cubic Hf$_{2}$C (No. 227) | PET-OMAD-S (machine-learned potential) | volume: 16.2 Å^3/atom
monoclinic Cu$_{4}$Pt$_{3}$Pd$_{3}$ (No. 13), 2/2 superlattice | r2SCAN | volume: 13.8 Å^3/atom